DFT results

CuAgN2C2O2 in C2/m by rVV10 -> V/N 15 A^3/atom
Ga3BN2P2 in P-4m2 by MACE-MPA-0 (machine-learned potential) (remark: without LO-TO splitting) -> highest Γ-point phonon frequency 464 cm^-1
rock-salt TiN in Fm-3m, +1.5% biaxial strain in the (001) plane by PBEsol -> intrinsic resistivity at 300 K 16 μΩ-cm [measured: unstrained TiN (Fm-3m): resistivity = 21.7 μΩ cm (bulk)]
Nb₂NaLiSe₆ in Pmm2, no. 25 by PBEsol+DMFT -> largest screened d-shell local moment in the paramagnetic phase 0.083 μB, largest unscreened (instantaneous) d-shell local moment 1.682 μB, mass enhancement factor 1.040